First-principles data

- monoclinic FeNiAs in Pm, No. 6, (111) facet, slab: large: RPBE energy of fluorine adsorption with the revised Perdew–Burke–Ernzerhof (RPBE) functional -0.45 eV
- CaZrP2 in R-3m, (10-14) surface, slab: large: RPBE energy of fluorine adsorption with the revised Perdew–Burke–Ernzerhof (RPBE) functional -0.70 eV
- cubic Co7NiSi16 in Fm-3m, No. 225, (111) facet, slab: large: RPBE energy of fluorine adsorption with the revised Perdew–Burke–Ernzerhof (RPBE) functional -0.91 eV
- monoclinic NiCo4Te10 in C2/m, No. 12, (001) facet, slab: large: RPBE energy of fluorine adsorption with the revised Perdew–Burke–Ernzerhof (RPBE) functional 0.28 eV